First-principles data

crystal, system, functional, remark, "barrier height of the easiest single hop of O2 to a new site, charge state 0 [eV]"
an interstitial O2 molecule in amorphous In-Ga-Zn oxide (In:Ga:Zn = 1:2:1), mean over sites beside voids, HISS, a learned potential made the glass; not checked against measurements; it may sooner change its charge at most sites; a lower hop is often missed; one hop doesn't show how mobile it is; the sites that gave a value needn't be typical, 2.28